Simulation summary

crystal & system & method & remark & result \\
\hline
amorphous SiO$_{2}$ film surface with an areal OH density of 4.1/nm² & reaction O-H* + MoO2Cl2 → O-MoO2Cl* + HCl at a full inhibitor layer of pinacolborane (bound by HBpin + H* → BC6H12O2* + H2; 2.8 per nm²), less one molecule per cell,, 1.45 nm² cell & HSE06-D3(BJ)//r²SCAN+rVV10 & not checked against measurements; one patch of a glass that a learned potential made; the slab has a lower form & E$_{TS}$ − E(separated reactants) 0.04 eV; surface reaction barrier starting from the adsorbed state 0.81 eV; ΔE$_{rxn}$ (separated reactants → adsorbed products) -0.28 eV; reaction energy between isolated reactants and isolated products 0.13 eV \\
Ru(0001) (clean surface) & reaction RuCpEt(CO)2 → C9H9O2Ru* + H* (by C-H scission; RuCpEt(CO)2 = dicarbonyl(cyclopentadienyl)(ethyl)ruthenium) at a full inhibitor layer of (dimethylamino)trimethylsilane (bound by SiMe3(NMe2) → SiC5H14N* + ½ H2; 1.9 per nm²), 1.57 nm² cell & rev-vdW-DF2//r²SCAN+rVV10 & not checked against measurements; an unconfirmed saddle; the inhibitors move aside, over an unknown barrier & E$_{TS}$ − E(separated reactants) 0.56 eV; surface reaction barrier starting from the adsorbed state 1.02 eV; transition-state energy difference between the inhibited and uninhibited surfaces (inhibited − uninhibited, each at its best site) 3.08 eV \\
amorphous Si3N4 with 4.3 NH2 and 4.3 NH per nm² & reaction NH2* + FC6H4NH2 → C6H5FN* + NH3, 1.16 nm² cell & HSE06-D3(BJ)//r²SCAN+rVV10 & r2SCAN+rVV10 missed its lab check on barriers; its edge-sharing tetrahedra may be unusually reactive; one patch of a glass that a learned potential made; the slab has a lower form & E$_{TS}$ − E(separated reactants) 0.83 eV \\